Calculated properties

With DFT-r2SCAN, we obtain for O vacancy with 2 added H atoms near the amorphous Al$_{2}$O$_{3}$/amorphous SiO$_{2}$ interface (0.6 Å into the amorphous Al2O3 from interface 1) (remark: one site in one model; shallow levels aren't counted; the passivant doesn't stay bonded at the defect; includes a wider rearrangement of the stack; its depth differs with its charge) a preferred charge state for a Fermi level at the valence band top of amorphous Al$_{2}$O$_{3}$ of 4 e and a thermodynamically stable charge state for E$_{F}$ at the a-Al$_{2}$O$_{3}$ CBM of 0.00 e.